First-principles data

At the r2SCAN meta-GGA level, substitutional N at the O site in amorphous InGaZnO₄ quenched at 270 K/ps (charge 0, with N bonded to Ga at 1.89 Å, Ga at 1.95 Å, Zn at 2.08 Å, In at 2.32 Å) (remark: a learned potential made the glass) shows a net charge on that N (Bader partitioning) of -1.25 e.